At the rVV10 level, tetragonal CuGeAs₂ (#122) (remark: doubtful: it includes the strain energy of another functional's geometry) shows an E_form of 0.04 eV per atom.
According to SevenNet-0+D3(BJ) (machine-learned potential), tetragonal AuBS₂ (#122) has an E_form of -0.25 eV per atom.
According to LDA, orthorhombic Ir₃Ru (#47) (remark: doubtful: it includes the strain energy of another functional's geometry) has an E_form of -0.01 eV per atom.
At the SevenNet-l3i5 (machine-learned potential) level, cubic CuAuCa₂ (#225) shows an E_form of -0.45 eV per atom.
According to PET-OMat-S (machine-learned potential), Cd4STe3 (P3m1) has an E_form of -0.47 eV per atom.
According to vdW-DF-C09, trigonal ordered Cd₀.₅Zn₀.₅Te (#156) has an E_form of -0.26 eV per atom.
At the r2SCAN+D4 level, trigonal ordered In₀.₅Al₁.₅BAs₃ (#156) shows an E_form of -0.16 eV per atom.
At the r2SCAN+rVV10 level, tetragonal BiSnO₂Cl (#107) shows an E_form of -1.48 eV per atom.
At the OFR2 level, orthorhombic Co₂NbZr₂ (#71) (remark: doubtful: it includes the strain energy of another functional's geometry) shows an E_form of -0.24 eV per atom.
According to HSE06, tetragonal Cs₃O₄F (#139) has an E_form of -1.02 eV per atom.
At the LDA level, tetragonal Cd₂NiCo (#123) (remark: doubtful: it includes the strain energy of another functional's geometry) shows an E_form of 0.26 eV per atom.
At the r2SCAN+SOC level, orthorhombic CuYCaSe₃ (#63) (remark: doubtful: it includes the strain energy of another functional's geometry) shows an E_form of -1.74 eV per atom.
According to PBEsol, In5AlP6 (P3m1) (remark: doubtful: two programs disagree under PBEsol) has an E_form of -0.25 eV per atom.
According to r2SCAN, rhombohedral Pb₇Si₃C₄ (#160) has an E_form of 0.79 eV per atom.
At the rSCAN level, MgHgSi2P4 (I-4) (remark: doubtful: it includes the strain energy of another functional's geometry) shows an E_form of -0.33 eV per atom.
According to PET-OMAD-S (machine-learned potential), orthorhombic ordered CaGa₀.₅Al₀.₅ (#63) has an E_form of -0.38 eV per atom.
At the PET-MAD-S 1.6 (machine-learned potential) level, orthorhombic ordered GaAs₀.₅Sb₀.₅ (#31) shows an E_form of -0.32 eV per atom.
According to PBEsol+D3, CaAl2Te4 (Cccm) (remark: doubtful: it includes the strain energy of another functional's geometry) has an E_form of -0.73 eV per atom.
According to HSE06, tetragonal GaPdLa₂ (#123) (remark: doubtful: it includes the strain energy of another functional's geometry) has an E_form of -0.74 eV per atom.
According to r2SCAN, rhombohedral Mg₂RbBO₃Br₂ (#155) has an E_form of -2.51 eV per atom.
According to MS-PBEl, ZnGaAlS2O2 (C2) (remark: doubtful: it includes the strain energy of another functional's geometry) has an E_form of -1.38 eV per atom.
At the PBEsol level, tetragonal AgSrSi₃ (#107) shows an E_form of -0.28 eV per atom.
According to RPA@r2SCAN, tetragonal B₄CO₄ (#82) has an E_form of -1.90 eV per atom.
In the lab, GeO2 (phase not stated) shows a formation enthalpy of -580 kJ/mol (298 K). According to HSE06, monoclinic GeO₂ (#9) (remark: doubtful: it includes the strain energy of another functional's geometry) has an E_form of -1.73 eV per atom.
At the MACE-MPA-0 (machine-learned potential) level, tetragonal Pd₂Zr (#139) shows an E_form of -0.76 eV per atom.
According to AM05, tetragonal RuRb₂O₂Cl₄ (#139) has an E_form of -1.36 eV per atom.
According to PBEsol, rhombohedral InZn₃ScO₆ (#160) has an E_form of -1.90 eV per atom.
At the SG4 level, SrCuIn (C2/m) (remark: doubtful: it includes the strain energy of another functional's geometry) shows an E_form of -0.22 eV per atom.
According to OFR2, tetragonal ordered YTa₀.₅Nb₀.₅Si (#115) has an E_form of -0.65 eV per atom.
At the PBEsol level, monoclinic ordered La₂S₂Te₀.₅Se₀.₅ (#12) shows an E_form of -2.01 eV per atom.
At the rVV10 level, tetragonal ordered PbS₀.₆Te₀.₄ (#119) shows an E_form of -0.35 eV per atom.
At the LDA level, Ti4NbCo (P4/mmm) (remark: doubtful: it includes the strain energy of another functional's geometry) shows an E_form of -0.08 eV per atom.